diffusion of the interstitial Cu along the Σ11 (113)[1-10] symmetric tilt grain boundary in rock-salt TiN | r²SCAN (remark: not checked against measurements; a path might leave an antisite behind) | migration barrier along [33-2]: 3.00 eV | lowest-direction migration energy relative to bulk: -0.38 eV | migration barrier in the easiest direction minus the bulk's, plus the segregation energy: -7.79 eV
amorphous CaMgSi2O6, reaction Si-O + HF → Si-F + H-O of one molecule with one Si-O bond, mean over 2 typical bonds | r²SCAN+rVV10 (remark: barely checked against measurements; a learned potential made the glass; probably about 0.2 eV too low, to judge by coupled cluster on molecules; the search is unsure in glasses with a metal; many such bonds gave no path; the molecule may have easier ways to react; includes the molecule's move from another atom, where it may react more easily) | activation energy relative to the molecule's lowest-energy state next to the bond: 1.51 eV
wurtzite GaN alloyed with Be and Ti at 4.17% and 4.17% of the cation sites, respectively, zero stress, single Ga44Be2Ti2N48 SQS, lowest-energy unconstrained switching path found, 48 f.u. reversed | r²SCAN (remark: not checked against measurements) | ΔEsw (switching barrier): 108.1 meV per formula unit
polar o-HfO2 co-doped on the cation sublattice with Sc (3.12%) and V (3.12%), mechanically free, single SQS configuration Hf30ScVO64, uniform polarization flip, spacer layers turn polar and polar layers turn into spacers | GGA-PBEsol (remark: the same calculation in r2SCAN+rVV10 missed its lab check; another path to the same state is lower; real films switch at far lower fields) | Ec (intrinsic, max. path slope, forward): 14.0 MV/cm | homogeneous-switching coercive field from the path's steepest slope, backward: 14.2 MV/cm
a-Al2O3-coated a-InGaZn4O7, O atom (bonded to 3 Zn at 1.96 to 2.07 Å and 1 In at 2.15 Å; 2.7 Å from the defect's centre; 2.8 Å into the amorphous InGaZn4O7 from the interface) at an O vacancy (charge 0; 2.2 Å into the amorphous InGaZn4O7 from the interface) in a stack | HSE (remark: one small model of the interface) | ground-state IAO charge of O: -1.27 e
In-Zn-O in the amorphous phase (In:Zn at. ratio 1:2), O atom (neighbours Zn at 1.98 Å (which has 4 O), Zn at 1.99 Å (4 O), Zn at 2.00 Å (4 O), In at 2.08 Å (5 O); 2.38 Å from the defect) at an O vacancy (charge +2; the missing O was bonded to 2 In and 2 Zn; nearest metals In at 2.4 Å, Zn at 2.5 Å, Zn at 2.7 Å, In at 2.8 Å and Zn at 2.9 Å), 1 eV line broadening, absolute energy scale set by the measured peak of ZnO | r²SCAN with half a core hole (remark: such values missed their lab check; a learned potential made the glass; includes a lasting rearrangement of the glass) | O K-edge absorption onset at a cross section of 0.25 Mb: 531.36 eV | centre of gravity of the oxygen K-edge X-ray absorption spectrum over 528–548 eV: 539.05 eV | O K-edge XAS peak position (1st of 6 peaks): 534.1 eV | O K-edge NEXAFS peak energy (2nd peak out of 6): 535.8 eV | O K-edge absorption peak energy (3rd of 6 peaks): 537.3 eV | O K-edge XAS peak position (4th of 6 peaks): 539.1 eV
the aqueous cleavage of the Si-O bond of Si(GeH3)3-OH (a cluster model of SiGe) by HF with H3O⁺, 3 further explicit waters, etchant at 1 mol/L, its parts already together, associative path | ωB97M-V/SMD//B3LYP-D4 (remark: this method missed its lab check; the change with temperature is unreliable; rough, as its top isn't a saddle) | Gibbs energy of activation at 80 °C taken as the largest increase from the reactants or any preceding minimum: 48.1 kJ mol⁻¹ | log₁₀(k_TST/s⁻¹) per bond (80 °C, [preassociated etchant] = 1 M): 5.8
fluorinated (-111) surface of monoclinic HfO2 with 18.3 F atoms per nm², Zr atom (bonded to 4 Cl, and to 3 F of the surface) of intact adsorbed ZrCl4, adsorbed at an areal density of 0.76/nm² | HSE06 ΔSCF on r²SCAN+rVV10 geometries (remark: not checked against measurements; the surface is metastable, as it has a lower form; partly dissociated, with a bond stretched by over 18%; less sure for a transition metal in a compound) | XPS chemical shift of Zr 3d5/2 vs. Zr bonded to 4 Cl in ZrCl4(g): -0.43 eV